DFT results

r²SCAN predicts that KLiMoO4·H2O [Pbca] has an effective electron mass in the b direction of 11 mₑ, an electron m* (∥ c) of 15 mₑ and an electron m* (∥ a) of 24 mₑ.
r²SCAN predicts that AlOs2V2 [I4/mmm] has a cell volume per atom of 13.4 Å^3/atom.
r²SCAN gives CoRuRh2Ir4 [P2/m] a highest spin moment in any atom-centred sphere of 1.96 Bohr magnetons.
r²SCAN+U gives UP2O7 [Pna21] a magnetization M of 0.00 μB per atom.